Simulation summary

Calculations on TaCo2 (Fd-3m) (biaxially strained by +1% in the (111) plane) with PBEsol (remark: doubtful) yield a strain normal to the (111) plane of -0.659 %.